DFT results

Formula; Symmetry; System; Theory; Work function φ [eV]
monoclinic TiAlNb2C4; C2/m, monoclinic; (0 1 0) facet, 6.2 Å thick layer; DFT-PBEsol; 3.99
cubic YbPb3; Pm-3m, cubic; (1 1 1) facet, 8.3 Å thick layer; DFT-HSE06; 3.63
rhombohedral Ti2In2N; R-3m, rhombohedral; (10-11) facet, 5.4 Å thick layer; DFT-HSE06; 3.51
hexagonal Nb2RuAl3; P63/mmc, hexagonal; (10-10) facet, 8.9 Å thick layer; DFT-r2SCAN; 4.04